Calculated properties

YGaO2S [P4mm]; HSE (remark: doubtful); mh* (harmonic average over directions): 0.758 m0
Sn2GeSi5 [P-42m]; r²SCAN; mh* (harmonic average over directions): 0.155 m0
Lu2Sc2S4Br3Cl [Fmm2]; r²SCAN; mh* (harmonic average over directions): 0.641 m0
LuGaSe2 [Pm]; r²SCAN; mh* (harmonic average over directions): 0.128 m0
Li4NI [P4/nmm]; r2SCAN+D3(BJ); mh* (harmonic average over directions): 1.011 m0
NaLi4NBr2 [R-3m]; GGA-PBEsol; mh* (harmonic average over directions): 1.032 m0; VRH shear modulus G: 20.87 GPa; Young's modulus (Voigt–Reuss–Hill average): 51.94 GPa; C11: 61.88 GPa; C12: 24.36 GPa
BaGa2O4 [Ama2]; GGA-PBEsol; mh* (harmonic average over directions): 1.496 m0; VRH shear modulus G: 31.21 GPa; Young's modulus (Voigt–Reuss–Hill average): 82.85 GPa; largest normal-mode wavenumber at the simulation cell's Brillouin-zone center: 773.1 cm^-1; ν (Hill average): 0.327; longitudinal wave velocity of the polycrystalline aggregate: 4.843 km/s
TlSe-type KInS2; AM05; mh* (harmonic average over directions): 1.026 m0